Computed values

Crystal & System & Theory & Se 4p share of the orbital emptied by vertical ionization [%] & O 2p share of the orbital emptied by vertical ionization [%] & Root-mean-square radius of the orbital emptied by vertical ionization [Å] \\
\hline
gaseous Se(OH)(OtBu) & name: (tert-butoxo)(hydroxo)selenium & ωB97M-V//ωB97X-D3(BJ) & 81 & 12 & 1.6 \\